ordered PbS0.4Se0.4Te0.2 (space group C2/m, monoclinic) by PET-OMAD-S (machine-learned potential) -> volume 28 Å3/atom
Ir3Rh3Pt2Al8 (space group Fmm2, orthorhombic), Fmm2 atomic arrangement with 43% mixed pairs by rev-vdW-DF2 (remark: doubtful: it includes the strain energy of another functional's geometry) -> relative energy vs. the Fmm2 ordering with 57% heteroatomic pairs -2.124 meV per atom
Ti5Co3 (space group P4/mmm, tetragonal) by PET-OMat-S (machine-learned potential) -> E_f -0.3 eV/atom
Au3AgSn3 (space group Cm, monoclinic) by LAK -> mean density of states in a window of roughly ±0.2 eV centred on EF 0.339 states/eV per atom